Computed values

crystal, symmetry, case, functional, result
Ru0.367Ga0.633P, "F-43m, cubic", randomly mixed alloy, r2SCAN meta-GGA, "mixing energy 146.4 meV atom⁻¹; solid-solution interaction parameter W 1.261 eV per shared site; net spin magnetization 0.00 Bohr magnetons per atom; mass density 4.83 g/cm³; deviation from Vegard's law, (V − V_Vegard)/V_Vegard 0.7 %"
W0.5V0.5, Im-3m, random alloy, r2SCAN meta-GGA, "mixing energy -66.0 meV atom⁻¹; solid-solution interaction parameter W -0.264 eV per shared site; mass density 13.38 g/cm³; deviation from Vegard's law, (V − V_Vegard)/V_Vegard 0.2 %"
Pt0.25Ni0.75Te2, P-3m1, random alloy, r²SCAN+rVV10, "mixing energy 6.6 meV atom⁻¹; solid-solution interaction parameter W 0.105 eV per shared site; mass density 8.27 g/cm³; deviation from Vegard's law, (V − V_Vegard)/V_Vegard 0.4 %"
CaFe0.75Mo0.25O3, "Pnma, orthorhombic", randomly mixed alloy, r²SCAN+U, "mixing energy -105.4 meV atom⁻¹; solid-solution interaction parameter W -2.809 eV per shared site; mass density 4.52 g/cm³; deviation from Vegard's law, (V − V_Vegard)/V_Vegard 2.5 %"
Mg0.25Zn0.75Al2O4, "Fd-3m, cubic", randomly mixed alloy, r2SCAN meta-GGA, "mixing energy -0.5 meV atom⁻¹; solid-solution interaction parameter W -0.020 eV per shared site; mass density 4.36 g/cm³; deviation from Vegard's law, (V − V_Vegard)/V_Vegard 0.0 %"
CaGa1.5Al2.5O7, "C2/c, monoclinic", randomly mixed alloy, r2SCAN meta-GGA, "mixing energy 3.1 meV atom⁻¹; solid-solution interaction parameter W 0.039 eV per shared site; mass density 3.50 g/cm³; deviation from Vegard's law, (V − V_Vegard)/V_Vegard -0.1 %"
Cu3As0.25Fe0.75S4, "I-42m, tetragonal", randomly mixed alloy, r2SCAN meta-GGA, "mixing energy -1.5 meV atom⁻¹; solid-solution interaction parameter W -0.065 eV per shared site; net spin magnetization 0.28 Bohr magnetons per atom; mass density 4.44 g/cm³; deviation from Vegard's law, (V − V_Vegard)/V_Vegard 0.0 %"
In0.25Sc0.75NbO4, "P2/c, monoclinic", randomly mixed alloy, r2SCAN meta-GGA, "mixing energy 1.9 meV atom⁻¹; solid-solution interaction parameter W 0.060 eV per shared site; mass density 5.16 g/cm³; deviation from Vegard's law, (V − V_Vegard)/V_Vegard 0.0 %"